When CaIr2C2 (calcium iridium carbide) (No. 70) is calculated with DFT (PBEsol), the E_form is 0.12 eV/atom.